First-principles data

r²SCAN run on Ca-doped polar orthorhombic Hf0.5Zr0.5O2 (Pca2₁) with Ca on 3.12% of cation sites and charge-compensating vacancies on 1.56% of O sites, (111) epitaxial film, biaxial strain of -1%, alloy modelled by one Zr16Hf15CaO63 SQS, spatially uniform switching where the spacer layers turn polar and the polar layers turn into spacers (remark: not checked against measurements) finished: polarisation switching barrier = 51.7 meV per formula unit, energy difference between the reversed and initial states at fixed dopant positions = 20.4 meV per formula unit, ferroelectric polarization Ps along c, half of the total reversal 2P_s = 49.0 μC cm⁻²
GGA-PBEsol run on Ga,Sc-codoped polar orthorhombic (Pca2_1) ZrO2 with Ga on 3.12% and Sc on 3.12% of the cation sites and compensating vacancies on 1.56% of the O sites, zero external stress, single Zr30GaScO63 SQS cell, lowest-lying free (unconstrained) switching path found, 32-f.u. cell (remark: not checked against measurements) finished: polarisation switching barrier = 29.9 meV per formula unit
r2SCAN+rVV10 run on polar orthorhombic ZrO2 doped with 6.25% Si (cation-site basis), dopant-ordered by filling adjacent cation planes perpendicular to the Pca2_1 c axis in turn, zero stress, Zr30Si2O64 supercell, lowest-energy unconstrained polarization switching path found for 32 formula units (remark: not checked against measurements; the path passes a structure below both polar states) finished: polarisation switching barrier = 0.8 meV per formula unit
LDA run on polar orthorhombic (Pca21) ZrO2 with Dy on 6.25% of the cation sites and compensating vacancies on 1.56% of the O sites, stress-free, one quasi-random Zr30Dy2O63 cell, lowest unconstrained path found for polarization reversal in 32 formula units (remark: not checked against measurements) finished: polarisation switching barrier = 23.1 meV per formula unit